1. orthorhombic pentatantalum trisilicide in Fmmm, No. 69, Pt on the Si site (10-fold site), substitution level 1/12: GAM density of states within about 0.4 eV of the Fermi level 0.335 states/eV per atom
2. rhombohedral Y8GaSe4S3 in R-3m, No. 166: LDA density of states within about 0.4 eV of the Fermi level 0.367 states/eV per atom